Co7Ge (Pmm2) / DFT-PBEsol / V/N: 10.7 Å³ per atom